First-principles data

Task: estimate the DFT-LDA result for Co2NiSi6 (space group P-3m1, trigonal).
Answer: density of states within about 0.4 eV of the Fermi energy 0.226 states/eV per atom

Task: estimate the GGA-PBE result for a (110) film of ScS (about 11 Å thick).
Answer: work function φ 3.02 eV

Task: estimate the GGA-PBE result for the (1 0 0) surface of CoCuGe2 (space group Pmn21, orthorhombic) (5.3 Å slab).
Answer: mean nearest-neighbor separation 2.338 Å, slab thickness d between the centres of the outermost atoms 3.572 Å and shortest nearest-neighbor distance 2.287 Å

Q: What does MACE-MPA-0 (machine-learned potential) give for Ni5Cu (space group Cm)?
A: The average volume per atom is 11.1 Å³/atom.

Task: estimate the PET-MAD-S 1.6 (machine-learned potential) result for Se-site P (P_Se) in Cu3SSe2 (space group Cmcm, orthorhombic) (1 out of 12).
Answer: substitution energy 0.50 eV

Task: estimate the r2SCAN meta-GGA result for GeMg4N8Si2Sn (space group P1, triclinic) (remark: doubtful: it includes the strain energy of another functional's geometry).
Answer: excess enthalpy over a mechanical mixture of Pc Mg2GeSiN4 and Pc Mg2SnSiN4 8.019 meV atom⁻¹

Task: estimate the r2SCAN+rVV10 result for a sheet of WHfSe4 (space group Cm) (1 layer).
Answer: density of states within about 0.2 eV of the Fermi energy 0.483 states/eV per atom

Task: estimate the GGA-PBEsol result for PbSn2Sr (space group P4/mmm, tetragonal) (remark: doubtful: it includes the strain energy of another functional's geometry).
Answer: formation energy per atom -0.42 eV atom⁻¹

Q: What does vdW-DF-C09 give for a neutral F interstitial defect (F_i) in Al2InN3 (space group P3m1, trigonal) (calculated in a cell of 36 atoms) (remark: doubtful)?
A: The total spin magnetic moment of the cell is 0.000 μ_B and the max. atomic spin moment m_s is 0.000 μ_B.

Task: estimate the MS2 result for the (1 1 0) surface of zinc-blende AlN (7.7 Å slab).
Answer: electron affinity χ 2.90 eV
Experimentally, AlN (P63mc) has an electron affinity of 1.9 eV.

Task: estimate the DFT-LDA result for the (110) surface of WAs (space group I41md) (4.7 Å film).
Answer: density of states within about 0.2 eV of the Fermi energy 0.594 states/eV per atom

Task: estimate the PBE+D3(BJ) result for an ultrathin sheet of 4H-S2Sn (thickness of 5 layers).
Answer: cleavage energy 0.33 J m-2

Q: What does PBE+D3(BJ) give for the (11-20) surface of BiCsF6 (space group R-3, rhombohedral) (4.1 Å slab) (remark: doubtful: it includes the strain energy of another functional's geometry)?
A: The surface energy γ is 0.16 J m-2.

Q: What does WC give for the (0 0 1) surface of BTa (space group Cmcm, orthorhombic) (4.7 Å slab) (remark: doubtful: it includes the strain energy of another functional's geometry)?
A: The surface energy γ is 3.79 J m-2.

Q: What does PET-OMat-S+D3(BJ) (machine-learned potential) give for a neutral Li interstitial defect (Li_i) in AlGaP2 (space group R3m, rhombohedral) (32-atom supercell, referenced to the pure elements)?
A: The energy of formation is -0.38 eV.

Q: What does GGA-PBEsol give for S-site As (As_S) (site 4 of 4) in S6Se2Sn3Ti (space group Cm, monoclinic) (1 out of 12)?
A: The a is 12.51 Å, the b is 7.493 Å, the cell length c is 7.224 Å, the doped-site bond distance d_avg, averaged over the 3 nearest neighbours is 2.735 Å and the per-atom volume change ΔV/V_0 is -0.042 %.